Formula, System, Functional, Remark, Shortest bond length Hf-O [Å], Longest bond length Hf-O [Å], Bond length Hf-O (to the adsorbate) [Å]
clean m-HfO2(-111), "surface Hf atom (bonded to 6 O, and to O of the adsorbate; 1.4 Å below the adsorbate-free surface's top heavy atom; one of 2 alike) beside reacted EtCOOH (split into C3H5O2 (on Hf) and H (on O)), adsorbed at an areal density of 0.76/nm²", r2SCAN+rVV10, other products may be lower, 2.05, 2.20, 2.16